Simulation summary

HISS gives interstitial O in amorphous Ga-Zn oxide (Ga:Zn = 2:1) (at a site where it rests at charge 0 as a peroxide ion, with O bonded to Ga at 1.86 Å, Ga at 1.92 Å, and O bonded to Ga at 2.04 Å, Zn at 2.11 Å) (remark: a learned potential made the glass; not checked against measurements, and a related check on crystals missed; one site in one model) a transition level below conduction band (0/-2) of 2.20 eV and a transition level above valence band (0/-2) of 1.50 eV.
ωB97M-V//ωB97X-D3(BJ) gives gaseous TiCp(NH2)2 (name: diamido(cyclopentadienyl)titanium) a Ti 3d share of the orbital emptied by vertical ionization of 86 %, a Ti 4s share of the orbital emptied by vertical ionization of 6 % and a root-mean-square radius of the orbital emptied by vertical ionization of 1.2 Å.
r2SCAN + T-matrix and Boltzmann transport predicts that the oxygen monovacancy (V_O) in monoclinic hafnium(IV) oxide in No. 14 (orientation-averaged, oxygen site of coordination number 4, charge state +2, defects at 1E20/cm3, phonon scattering by carriers ignored) (remark: this method missed its lab check on dopants that give free carriers; the defect's scattering is probably a little low; the host's anharmonic force constants fit less well than usual; a lower structure may have been missed; this charge state may not be the stable one) has a reduction of the lattice thermal conductivity at 300 K of 20 % and an added thermal resistivity at 300 K of 20 m K/kW.
ωB97M-V//ωB97X-D3(BJ) gives the gas-phase dissociation NiPr2⁺ (rearranged) → CH3CHNCH(CH3)2⁺ + CH3 (parent molecule: diisopropylaminyl radical) (remark: not checked against measurements) a dissociation energy at 0 K of 4.16 eV.
rev-vdW-DF2 gives an adlayer of N(CH3)2 on Al/Co-terminated CoAl(110) (0.91 nm² cell) (remark: not checked against measurements; a forced packing, past saturation) a mean formation energy per adsorbate (6.6 per nm², against CH4(g), NH3(g) and H2(g)) of 2.31 eV.
r2SCAN gives an O atom (bonded to 3 In; 3.08 Å from the defect) at an O vacancy (charge 0; the missing O was bonded to 3 In; nearest metals In at 1.8 Å, In at 1.9 Å, In at 2.3 Å, Ga at 3.2 Å and Zn at 3.6 Å) in amorphous InGaZnO4 of low density (4.75 g/cm³) (remark: such values missed their lab check; a learned potential made the glass) a quadrupole coupling C_Q of ¹⁷O of 5.92 MHz and a field-gradient asymmetry η of 0.09.
r2SCAN+rVV10 predicts that one Au atom on free-standing graphene with a four-atom hole (one C and its three neighbours) (where it lands) has a Bader charge of Au of 0.50 e, a Hirshfeld moment of Au of 0.04 μB, a net spin moment of 1 μB and a shortest Au-C distance of 1.96 Å.
HSE06-D3(BJ)//r2SCAN+rVV10 with a ωB97M-V cluster correction predicts that the etch step (*O)SiF3 + HF(g) → *OH + SiF4(g) (HF breaking the last Si-O back bond; once the site has reacted with 2 HF) on a-SiO2 (1.4 free OH nm⁻²) (reacting Si initially has nearest neighbors F at 1.56, 1.57 and 1.58 Å and O at 1.59 Å and loses its bond to the one at 1.59 Å, 1.45 nm² cell) (remark: r2SCAN+rVV10 missed its lab check on barriers; one patch of a glass that a learned potential made; one site of one small amorphous model; the surface is metastable, as it has a lower form) has an activation barrier (from the adsorbed state) of 1.28 eV, a transition-state energy (relative to the separated reactants) of 0.75 eV, a reverse barrier (from the adsorbed products) of 0.95 eV and an overall barrier (largest rise from any state to a later one, desorption included) of 1.28 eV.
r2SCAN gives F interstitial at the 30° Shockley partial dislocation in elemental silicon in No. 227 (Burgers vector 1/6⟨112⟩, line along ⟨110⟩, glide plane (111), core structure: glide set, with its core atoms paired along the line, one defect per 15.4 Å of line) (remark: this method missed its lab check) a binding energy to the dislocation (positive if they attract, Fermi level 0.14 eV above the valence band) of 0.77 eV and a binding energy to the dislocation (positive if they attract, Fermi level 0.73 eV above the valence band) of 1.36 eV.
r2SCAN+rVV10 predicts that Ga,Ta-codoped polar orthorhombic ZrO2 (Pca2₁) with 12.5% Ga and 12.5% Ta on the cation sites (mechanically free, single Zr24Ga4Ta4O64 SQS, monodomain, long axis as 1, polarization as 3, sign of P taken from the fluorite reference) (remark: linear only in small strains) has a clamped-ion elastic constant C33 of 446 GPa.
LDA gives ZrO2 in the polar orthorhombic Pca2_1 structure with La replacing 3.12% and Ga replacing 3.12% of the cations, charge-balanced by vacancies on 1.56% of the O sites (mechanically free, single Zr30LaGaO63 SQS, monodomain, long axis as 1, polarization as 3, sign of P taken from the fluorite reference) (remark: not checked against measurements) a piezoelectric constant e33 of -2.03 C/m², a piezoelectric constant e31 of -1.18 C/m², a piezoelectric constant e32 of -1.90 C/m², a piezoelectric constant e15 of -0.13 C/m² and a piezoelectric constant e24 of 0.60 C/m².
r2SCAN+rVV10 predicts that the reaction C4H10O3P* + H2 → BuPO3H2 + H* at a full inhibitor layer of butylphosphonic acid (bound by BuPO3H2 + OH* → PC4H10O3* + H2O; 3.4 per nm²) on amorphous TiO2 with 4.1 OH per nm² (1.46 nm² cell) (remark: this method missed its lab check on layers' densities and losses; one patch of a glass that a learned potential made) has a reaction energy (from the separated reactants to the adsorbed products) of 1.83 eV, a reaction energy (from the separated reactants to the separated products) of 3.42 eV and a desorption energy of the gaseous product of 1.58 eV.
r2SCAN on HSE06 geometries predicts that the Cu_Si defect in zinc-blende Si0.5Ge0.5 in No. 216 (an ordered alloy, charge -2, spin 1/2, about Cs symmetry, nucleus: Ge with 1 Cu at 2.32 Å and 3 Si at 2.37 to 2.42 Å, 3.72 Å from the atom with the most spin, mean of 2 alike) (remark: the isotropic part lacks core polarization) has an isotropic ⁷³Ge hyperfine coupling a of -23.6 MHz and an axial ⁷³Ge hyperfine coupling b (A∥ = a + 2b) of -2.87 MHz.
HISS predicts that interstitial O in amorphous In-Ga-Zn oxide (In:Ga:Zn = 5:1:3) (at a site where it rests at charge 0 as a peroxide ion, with O bonded to Ga at 2.03 Å, Zn at 2.14 Å, In at 2.37 Å, and O bonded to Zn at 2.13 Å, Zn at 2.21 Å, In at 2.31 Å) (remark: a learned potential made the glass; not checked against measurements, and a related check on crystals missed; one site in one model) has a transition level below conduction band (0/-2) of 1.02 eV and a transition level above valence band (0/-2) of 2.03 eV.
r2SCAN+rVV10//rev-vdW-DF2 gives cyclo[CH2CH2CH2CHCH] adsorbed on Rh(111) (remark: the same calculation in rev-vdW-DF2 missed its lab check on binding energies; the slab's lower magnetic state isn't used) a harmonic free energy of adsorption at 10 Pa (200 °C) of -0.48 eV, a harmonic free energy of adsorption at 10 Pa (300 °C) of -0.21 eV and a harmonic free energy of adsorption at 10 Pa (400 °C) of 0.05 eV.
ωB97M-V//ωB97X-D3(BJ) gives the gas-phase dissociation 4-NCC6H4NH2⁻ → C6H6N (SMILES Nc1cc[c]cc1) + CN⁻ (parent molecule: 4-aminobenzonitrile) (remark: not checked against measurements; more diffuse functions might bind the anion more; the ion is at best metastable; a dipole-bound anion wouldn't show in this basis) a dissociation energy at 0 K of 1.78 eV.